Computed values

elpasolite Cs2KScCl6
functional: r2SCAN
volumetric mass density: 2.87 g/cm^3
energy above the convex hull of competing phases: -9 meV per atom
cohesive energy of the solid: 3.82 eV atom⁻¹

InAsTe3 (P2_1/m), orbitals: As In Te
functional: the single-layer tool (HSE06, on r2SCAN+rVV10's structure)
HSE06 band gap of the free-standing monolayer: 0.36 eV

MnVO4 (Cmcm)
functional: r2SCAN+U
theoretical direct gap E_g^dir: 1.32 eV

HgAu2SiSe2S2 (C2)
functional: r2SCAN
ΔE_f: -0.25 eV atom⁻¹

ordered SnSe0.5S0.5 (P2_1/m)
functional: G0W0 with spin-orbit coupling
theoretical energy gap: 1.17 eV

(001) stannite Cu2ZnSiTe4 surface (I-42m)
functional: r2SCAN
remark: may be polar
specific surface energy: 0.91 J/m²

Ca2PbSnTe4 (R-3m), light: 520, lifetime: 1, gap: HSE06, bands: semilocal
functional: a photovoltaic cell's simulation (drift-diffusion, with HSE06's gap and AMSET on r2SCAN's bands)
laser power converter efficiency at a wavelength of 520 nm: 25.9 %
Voc (520 nm laser): 0.78 V
short-circuit responsivity under a 520 nm laser: 417 mA/W
fill factor under 520 nm laser illumination: 80 %

Li2Cd2O3 (C2/m)
functional: HSE06
theoretical energy gap: 1.64 eV